{"formula": "Ag₄Hg₃Se₉Sn₂", "sg": "P1, no. 1", "xc": "r²SCAN+rVV10", "density [g/cm3]": 6.79, "formation energy with respect to competing phases [meV/atom]": 28, "cohesive energy per atom [eV atom⁻¹]": 2.81}